Simulation summary

Calculations on orthorhombic HfCoCu in Cmcm, no. 63 with r2SCAN yield an interband imaginary permittivity ε″ at 0.5 eV of 82, an interband imaginary permittivity ε″ at 0.75 eV of 42, an interband imaginary permittivity ε″ at 1 eV of 31, an interband imaginary permittivity ε″ at 1.25 eV of 28, an interband imaginary permittivity ε″ at 1.5 eV of 29 and an interband imaginary permittivity ε″ at 2 eV of 23.